First-principles data

1. a-InZnO (In:Zn = 1:3), Zn atom (bonded to 4 O; 3.08 Å from the defect) at an O vacancy holding one H (charge -1; as H on metal; the missing O was bonded to 1 In and 3 Zn; nearest metals Zn at 1.9 Å, Zn at 2.1 Å, Zn at 2.1 Å, In at 2.2 Å and Zn at 3.1 Å): DFT-r2SCAN (remark: such values missed their lab check; a learned potential made the glass; it may ionize in a larger cell; metals trap two of the electrons, and in HSE06 such forms are almost never as stable as charge +1) QCC C_Q for Zn-67 26.2 MHz, asymmetry parameter of the nuclear quadrupole interaction 0.34
2. a-InZnO (In:Zn = 1:2), Zn atom (bonded to 4 O; 3.46 Å from the defect) at an O vacancy (charge +2; the missing O was bonded to 4 Zn; nearest metals Zn at 2.0 Å, Zn at 2.1 Å, Zn at 2.3 Å, Zn at 2.5 Å and Zn at 3.5 Å): LAK on r²SCAN geometries (remark: such values missed their lab check; a learned potential made the glass; includes a lasting rearrangement of the glass) QCC C_Q for Zn-67 -23.4 MHz
3. a-InZnO (In:Zn = 1:5), Zn atom (with a share of the trapped electrons; neighbours O at 1.95 and 2.00 Å; nearest metal Zn at 2.37 Å; 4.43 Å from the defect) at interstitial H (charge -1; as a hydroxyl; nearest metals Zn at 2.4 Å, Zn at 2.5 Å, Zn at 2.7 Å, Zn at 2.8 Å and Zn at 2.8 Å): LAK on r²SCAN geometries (remark: such values missed their lab check; a learned potential made the glass; it may ionize in a larger cell; metals trap two of the electrons, and in HSE06 such forms are almost never as stable as charge +1) QCC C_Q for Zn-67 42.5 MHz, asymmetry parameter of the nuclear quadrupole interaction 0.40
4. amorphous Ga-Zn oxide (Ga:Zn = 1:2), Zn atom (bonded to 4 O; to 5 O without the defect; 2.71 Å from the defect) at an O vacancy holding one H (charge -1; as H on metal; the missing O was bonded to 4 Zn; nearest metals Zn at 1.7 Å, Zn at 2.0 Å, Zn at 2.3 Å, Zn at 2.7 Å and Zn at 3.3 Å): LAK on r²SCAN geometries (remark: such values missed their lab check; a learned potential made the glass; it may ionize in a larger cell; metals trap two of the electrons, and in HSE06 such forms are almost never as stable as charge +1; includes a lasting rearrangement of the glass) QCC C_Q for Zn-67 27.3 MHz
5. a-GaZnO (Ga:Zn = 1:5), Zn atom (bonded to 4 O; 3.23 Å from the defect) at interstitial H (charge -1; as H on metal; nearest metals Zn at 1.7 Å, Zn at 1.7 Å, Ga at 2.9 Å, Zn at 3.2 Å and Zn at 3.2 Å): HSE06 on r²SCAN geometries (remark: such values missed their lab check; a learned potential made the glass; usually not the lowest form at this charge) QCC C_Q for Zn-67 -17.8 MHz